Computed values

1. gaseous Zn(OtBu)2, name: bis(tert-butoxo)zinc: ωB97M-V//ωB97X-D3(BJ) energy change on structural relaxation of the cation after vertical ionization -0.37 eV
2. gas-phase dissociation InMe3(thf)⁺ → InMe3⁺ + THF, thf: tetrahydrofuran: ωB97M-V//ωB97X-D3(BJ) (remark: not checked against measurements) energy of dissociation at 0 K 1.38 eV
3. gaseous SiH(SH)⁻, doublet, anion of: hydrido(sulfanyl)silicon: ωB97X-D3(BJ) harmonic frequency 1 of 6 (lowest to highest) 308 cm⁻¹, harmonic frequency 2 of 6 (lowest to highest) 403 cm⁻¹, harmonic frequency 3 of 6 (lowest to highest) 585 cm⁻¹, harmonic frequency 4 of 6 (lowest to highest) 855 cm⁻¹, harmonic frequency 5 of 6 (lowest to highest) 1944 cm⁻¹, harmonic frequency 6 of 6 (lowest to highest) 2740 cm⁻¹
4. *CH₃C(CH₂)CH₃ → *CH₃C(CH)CH₃ + *H over Mo(110): optB88-vdW//rev-vdW-DF2 (remark: not checked against measurements) reaction energy E_rxn, non-interacting separate adsorbates -0.37 eV
5. Al-for-Hf substitution in a monoclinic HfO₂(001) stack with Ti₃AlC(001) electrodes on both sides, site in the monoclinic-phase HfO₂ film with 7 O bonds, 5.2 Å from the electrode's outermost plane at interface 1, 7.5×10¹³ cm⁻²: LAK (remark: one site in one model) defect charge state q at the Fermi level of the electrode -1 e, Bader charge transfer from defect to electrode, in electrons gained by the electrode -0.16, qB(Al), the net Bader charge 2.60 e
6. 4H-SiC(0001):H, reaction CH4(g) + H* → CH3* + H2(g) (exchange with a surface group; the two bonds swap partners) at a surface Si atom, 0.98 nm² surface cell: transition-state theory on ωB97M-V//r²SCAN+rVV10 with a CCSD(T) cluster correction (remark: not checked against measurements) common logarithm of the barrier-crossing frequency per free site, in s⁻¹, from the gas at 1 Torr and 1100 °C -9.7, common logarithm of the barrier-crossing frequency per free site, in s⁻¹, from the gas at 1 Torr and 1350 °C -7.6, common logarithm of the barrier-crossing frequency per free site, in s⁻¹, from the gas at 1 Torr and 1600 °C -6.0
7. the gas-phase dissociative electron attachment e⁻ + InMeF(dmp) → InMe(dmp)⁻ + F, dmp: 3-dimethylaminopropyl: B2GP-PLYP-D3(BJ)//ωB97X-D3(BJ) (remark: not checked against measurements) Eth (thermochemical, 0 K) 4.62 eV
8. IrF₄_ads on iridium (211): rev-vdW-DF2 (remark: some starts fell apart, so it may be short-lived) adsorption-induced change in zero-point energy 0 eV, q_Bader(ads) -0.85 e, ΔΦ_ads at an area of 1.09 nm² per adsorbate 0.71 eV, highest-frequency harmonic mode of the adsorbate 611 cm⁻¹
9. Ce-doped t-Hf₀.₂₅Zr₀.₇₅O₂ (P42/nmc, 6.25% Ce on cation sites), cell and ions relaxed to zero stress, single Zr₂₃Hf₇Ce₂O₆₄ SQS cell: PBEsol (remark: the same calculation in r2SCAN+rVV10 missed its lab check) energy relative to the polar orthorhombic Pca2_1 phase 24.6 meV per formula unit
10. gas-phase reaction Al(N(CH3)2)F2 → AlHF2 + CH3NCH2: transition-state theory on ωB97M-V//PBE0-D3(BJ) with Lindemann falloff (remark: this method missed its lab check on main-group rates; the saddle lies below the separated products) log10(k_uni/s⁻¹) at 300 °C, 100 Pa N₂ buffer gas -1.8
11. isolated neutral Ne–Y diatomic system, lowest electronic state found, relative to the separated-atom limit: scalar-relativistic r²SCAN (remark: not checked against measurements) V(r = 1.8 Å) 2.602 eV, V(r = 2 Å) 1.210 eV, V(r = 2.2 Å) 0.606 eV, V(r = 2.4 Å) 0.322 eV, V(r = 2.6 Å) 0.189 eV, V(r = 2.8 Å) 0.117 eV
12. β-Si₃N₄(0001) surface with 6.0 NH₂ and 6.0 NH groups per nm², Al atom (in C2H11AlHfN3; bonded to 2 N and 2 C) of the adsorbed product of the step Hf-N-H* + AlMe3 → Hf-N-AlMe2* + CH4 (earlier: HfCl4 binds at N-H and loses Cl as HCl, then NH3 replaces the grafted group's Cl with NH2, releasing HCl (three times)), at a coverage of 0.67/nm²: HSE06 ΔSCF on r²SCAN+rVV10 geometries (remark: not checked against measurements; the product may have lower forms) aluminum 2p3/2 core-electron binding energy shift (ΔCEBE) from Al bonded to 3 C in an isolated Al(CH₃)₃ molecule -3.56 eV
13. a-InZnO (In:Zn = 1:5), O atom (bonded to 1 In and 3 Zn; 3.21 Å from the defect) at an O vacancy (charge 0; the missing O was bonded to 4 Zn; nearest metals Zn at 1.4 Å, Zn at 1.7 Å, Zn at 2.1 Å, Zn at 2.5 Å and Zn at 3.6 Å): LAK on r²SCAN geometries (remark: such values missed their lab check; a learned potential made the glass) C_Q(¹⁷O) 2.07 MHz
14. a free-standing (110) film of 8 cation layers cut from polar orthorhombic (Pca21) Hf0.5Zr0.5O2, polar axis c, Hf and Zr in alternate planes, with 3 H2O taken up on each face per 37 Å² cell: r²SCAN+rVV10 (remark: not checked against measurements) energy with respect to the bulk monoclinic (P21/c) phase and isolated H₂O at 0 K -52.0 meV per cation, E_rel of the parent crystal (reference: bulk monoclinic P21/c) 39.3 meV per cation
15. H interstitial in amorphous In-Ga-Zn-O (In:Ga:Zn = 3:1:1), model 6 (168 atoms/cell): DD-PBE0 + transition-state theory with r²SCAN prefactors (remark: a learned potential made the glass; the activation energy is too high, to judge by measurements) Ea of defect diffusion in charge state +1, 100–400 °C 1.42 eV, log10 of the pre-exponential factor of the diffusion coefficient in cm²/s, q = +1, from 100 to 400 °C -1.9
16. t-phase ZrO₂ (P42/nmc) with 6.25% Ga (cation-site basis) and 1.56% compensating O vacancies (O-site basis), polar-phase (001) in-plane lattice, ε∥ = 0%, this phase in its lowest-energy epitaxial orientation, single quasirandom Zr₃₀Ga₂O₆₃ supercell: r²SCAN+rVV10 mean Born dynamical charge of Ga 3.32 e, mean Born dynamical charge of Zr 5.37 e, mean Born dynamical charge of O -2.66 e